Simulation summary

Within HSE06, the (110) surface of B2 ScPt [Pm-3m] (6.9 Å film) is found to have a work function of 3.7 eV.

The (11-20) surface of RhCoNiAl3 [P3m1] (8.2 Å film) was studied in optB88-vdW, where its work function equals 4.8 eV.

A (100) slab of tetragonal Ti4N3 [I4/mmm] (10.4 Å film) was studied in N12, where its work function equals 2.8 eV.

A (10-10) slab of hexagonal ZnCuHf [P-62m] (5.8 Å film) was studied in BLYP, where its work function equals 3.1 eV.

A (100) slab of tetragonal CoFeTa4 [I422] (9.0 Å film) was studied in PBEsol, where its work function equals 3.8 eV.

Within BEEF-vdW, the (001) surface of NiCu3 [Pmmn] (4.3 Å film) is found to have a work function of 5.0 eV.

Within AM05, a (100) slab of tetragonal Rh2YAs2 [P4/nmm] (6.2 Å film) is found to have a work function of 3.9 eV.

Within r²SCAN+SOC, a (10-10) slab of hexagonal CuAu2Y3Mg3 [P-62m] (6.5 Å film) is found to have a work function of 3.1 eV.

A neutral Cd-site vacancy in a sheet of cadmium diiodide (CdI2) (36-atom cell) was studied in LDA, where its work function equals 6.2 eV.

A (101) slab of tetragonal InPt2Sc3 [P4/mmm] (12.6 Å film) was studied in HSE06, where its work function equals 3.8 eV.

Within LDA, the (001) surface of Hf2Sb [I4/mmm] (9.4 Å film) is found to have a work function of 4.3 eV.

Within r2SCAN, a (110) slab of monoclinic Hf8C2N3 [C2/m] (11.0 Å film) is found to have a work function of 3.1 eV.

A (111) slab of cubic In2Ni6N [Fm-3m] (13.0 Å film) was studied in N12, where its work function equals 4.5 eV.

Within HSE06, a (100) slab of orthorhombic GaRuMg [Amm2] (10.5 Å film) is found to have a work function of 4.2 eV.

Within HISS, the (100) surface of CoPd3Ni4 [I4/mmm] (5.5 Å film) (remark: doubtful: the cells may be in different spin or electronic states, so their differences needn't come from the stated change) is found to have a work function of 4.4 eV.

The (100) surface of Ag2Zn2Sn [P4/mbm] (11.7 Å film) was studied in HSE06, where its work function equals 4.3 eV.

Within PBEsol, a neutral Mn-site vacancy in a sheet of MnCa2I6 (36-atom cell) is found to have a work function of 6.0 eV.

Within r²SCAN+SOC, a two-dimensional crystal of orthorhombic VSe5 [Cmcm] (1 layer) is found to have a work function of 4.6 eV.

Within HSE06, a (101) slab of tetragonal Cu4MgCa2 [I4/mcm] (15.0 Å film) is found to have a work function of 3.3 eV.

A (11-20) slab of rhombohedral ZnNiBe6 [R-3m] (5.5 Å film) was studied in HSE06, where its work function equals 5.0 eV.

A (10-10) slab of hexagonal ZnNi3Ta2 [P63/mmc] (8.4 Å film) was studied in r2SCAN, where its work function equals 4.4 eV.

Within HISS, a (10-10) slab of hexagonal PdZr6Se2 [P-62m] (6.4 Å film) is found to have a work function of 3.7 eV.

Within PBEsol, a (101) slab of tetragonal SnIn2Rh2 [P4/mbm] (11.4 Å film) is found to have a work function of 4.5 eV.

Within r2SCAN, the (110) surface of CrFeSi [F-43m] (16.8 Å film) is found to have a work function of 4.7 eV.

A (110) slab of tetragonal Al5CuPtCo [P4mm] (10.0 Å film) was studied in HSE12s (remark: doubtful), where its work function equals 4.7 eV.

The (100) surface of Nb6Mo [C2/m] (10.2 Å film) was studied in r2SCAN, where its work function equals 3.9 eV.

A (110) slab of tetragonal Al3CoRh2 [P4/mmm] (8.3 Å film) was studied in HISS (remark: doubtful), where its work function equals 4.8 eV.

A (100) slab of tetragonal NbTiSb [I4mm] (3.5 Å film) was studied in r2SCAN, where its work function equals 3.6 eV.

Within HSE06, a (110)-oriented slab of ZnCoFe (about 10 Å thick, with Rh for the outermost Co) is found to have a work function of 4.9 eV.

A (101) slab of tetragonal CaGe3 [I4/mmm] (12.6 Å film) was studied in r²SCAN+rVV10, where its work function equals 4.2 eV.

A (001) slab of tetragonal GaNb [I41/amd] (19.7 Å film) was studied in PBEsol, where its work function equals 4.1 eV.

A (100) slab of orthorhombic Zr2Hf2CN [Cmmm] (3.8 Å film) was studied in r2SCAN, where its work function equals 3.7 eV.